DFT results

Calculations on the complex formed by Y incorporated on the Hf sublattice and Y incorporated on the Hf sublattice in m-hafnium oxide (charge -1, spin 1/2, about C1 symmetry, nucleus: O with 1 Hf at 2.09 Å and 2 Y at 2.26 to 2.33 Å, with the most spin) with r2SCAN on HSE06 geometries (remark: a lower, rearranged state exists; in a test radical the isotropic part was over 25% off the all-electron value) yield an isotropic ¹⁷O hyperfine coupling a of -80.1 MHz and an axial ¹⁷O hyperfine coupling b (A∥ = a + 2b) of -105 MHz.
With DD-PBE0 on HSE06 geometries, we obtain for the complex formed by Ca incorporated on the Al sublattice and Hf incorporated on the Al sublattice in α-alumina (#167) (charge +1, spin 1/2, about C1 symmetry, nucleus: O with 4 Al at 1.87 to 2.18 Å and 1 O at 2.12 Å, with the most spin) an isotropic ¹⁷O hyperfine coupling a of -66.8 MHz, an axial ¹⁷O hyperfine coupling b (A∥ = a + 2b) of -82.6 MHz, a quadrupole coupling eQVzz/h of ¹⁷O of -8.55 MHz and a net spin on the atom (in its Voronoi cell) of 0.499 electrons.
Calculations on the complex formed by Ti incorporated on the Zr sublattice and a vacant O site in monoclinic zirconia (charge 0, spin 1, on the O site with 3 Zr at a mean 2.09 Å, about C1 symmetry, nucleus: O with 4 Zr at 2.13 to 2.36 Å, 4.38 Å from the atom with the most spin) with hybrid DFT (HSE06) yield an isotropic ¹⁷O hyperfine coupling a of -2.71 MHz, an axial ¹⁷O hyperfine coupling b (A∥ = a + 2b) of -1.71 MHz, a quadrupole coupling eQVzz/h of ¹⁷O of -0.75 MHz, a field-gradient asymmetry η of 0.68, a net spin on the atom (in its Voronoi cell) of 0.057 electrons and a net s spin on the atom (in its PAW sphere) of 0.001 electrons.